First-principles data

When a dilute Lu solute in Hf2CoSi2 (C2/m) is calculated with r²SCAN, the enthalpy of solution of Lu substituting for Hf is -1.12 eV, the ΔH<sub>sol</sub>(Lu on Hf site) at saturation is 0.14 eV and the Lu_Hf defect relaxation volume ΔV<sub>rel</sub> is 4.1 Å3.